We ran CCSD(T)//ωB97X-D3(BJ) on the gas-phase ion-pair formation e⁻ + SiCl2(SMe) → SiCl2⁺ + SMe⁻ + e⁻ (remark: not checked against measurements) and found that its thermochemical threshold at 0 K is 9.70 eV.
When the gas-phase reaction e + HONO → OH⁺ + NO + 2e (parent molecule: nitrous acid) is calculated with ωB97M-V//ωB97X-D3(BJ), the thermochemical threshold at 0 K is 15.04 eV.
We ran r2SCAN-D4//ωB97X-D3(BJ) on the gas-phase reaction e + GeH₃(NH₂) → NH₂⁺ + GeH₃ + 2e (remark: not checked against measurements) and found that its thermochemical threshold at 0 K is 14.39 eV.
When the gas-phase dissociative ionization e⁻ + SiMe3F → SiMe2F + CH3⁺ + 2 e⁻ is calculated with PBE0-D3(BJ)//ωB97X-D3(BJ) (remark: not checked against measurements), the thermochemical threshold at 0 K is 13.89 eV.
When the ionizing collision of an electron with a free C₂F₄ molecule producing C₂F₃ + F⁺ + 2e (parent molecule: tetrafluoroethylene) is calculated with B2GP-PLYP-D3(BJ)//ωB97X-D3(BJ) (remark: this method's mean absolute error is over its lab check's limit), the thermochemical threshold at 0 K is 22.74 eV.
We ran B2GP-PLYP-D3(BJ)//ωB97X-D3(BJ) on the gas-phase dissociative ionization e⁻ + BF3(OMe2) → BF2(OMe2) + F⁺ + 2 e⁻ (remark: not checked against measurements) and found that its thermochemical threshold at 0 K is 24.73 eV.
We ran CCSD(T)//ωB97X-D3(BJ) on the gas-phase dissociative ionization e⁻ + GeMe2(OMe) → GeMe(OMe) + CH3⁺ + 2 e⁻ (remark: not checked against measurements) and found that its thermochemical threshold at 0 K is 11.33 eV.
When the gas-phase dissociative electron attachment e⁻ + 4-MeC6H4NH2 → C6H6N⁻ (SMILES Nc1cc[c]cc1) + CH3 (parent molecule: 4-methylaniline) is calculated with PBE0-D3(BJ)//ωB97X-D3(BJ) (remark: not checked against measurements), the thermochemical threshold at 0 K is 3.55 eV.